Computed values

At the HSE06 at r2SCAN's lattice level, Al on Hf's site next to interstitial H in HfZrO4 in Pc (polar orthorhombic phase, Hf and Zr in alternate (001) planes, charge 0, C1 symmetry, local vibrational mode: the 2nd highest of 2, a bend or wag of H across its bond to O) shows a harmonic wavenumber of 1107 1/cm.
At the r2SCAN on r2SCAN+rVV10 geometries level, a Sn atom (in C2H6NSn; bonded to N, and to 3 O of the surface) of the adsorbed product of the step O-H* + (O)2Sn(NMe2)2* → (O)3Sn(NMe2)* + HNMe2 (earlier: Sn(NMe2)4 binds at O-H and loses NMe2 as HNMe2, then the grafted group loses NMe2 as HNMe2 to another O-H) on SiO2 (amorphous, 4.1 surface OH per nm²) (θ = 0.69 nm⁻²) (remark: one small patch, and a learned potential made the glass; the surface is metastable, as it has a lower form; the product may have lower forms) shows a net Bader charge of the tin atom in the ground state of 2.35 e, a final-state Bader charge of Sn, including the core-hole charge of 2.60 e and a Bader electrons gained by the adsorbate upon core-hole creation (overestimates the charge transfer) of 0.44.